First-principles data

## H_i near the a-La2O3/a-HfO2 interface, 5.3 Å into the amorphous La2O3 from interface 2, bonded to 1 La + 1 O at charge +1, bonded to 3 La at charge -1
HSE results
remark: one site in one model; includes a wider rearrangement of the stack; this method missed its lab check
E_t − E_v (+1/-1), a-La2O3: 2.95 eV
trap level (+1/-1) below E_C of a-La2O3: 1.77 eV
E_t − E_v (+1/-1), a-HfO2: 3.66 eV
trap level (+1/-1) below E_C of a-HfO2: 1.89 eV